DFT results

Hf₄TeSe₃ (P1, triclinic) was studied in DFT-PBEsol, where its average volume per atom equals 19.8 Å³ per atom.
La₂Ir₄GePb₃ (P-4m2, tetragonal) was studied in DFT-r2SCAN, where its average volume per atom equals 22.3 Å³ per atom.
Bi₂NiV₆ (P-62m, hexagonal) was studied in DFT-HSE06, where its average volume per atom equals 15.7 Å³ per atom.
Within DFT-r2SCAN, defect chalcopyrite Al₂CdTe₄ (I-4, tetragonal) is found to have an average volume per atom of 33.0 Å³ per atom.